Simulation summary

Crystal  Symmetry  Functional  Result
In4PAs3  Pc  DFT (LDA)  theoretical bandgap 0.00 eV
Zn3SeTe2  Imm2, #44  DFT (LDA)  mean atomic volume 26.0 Å³ per atom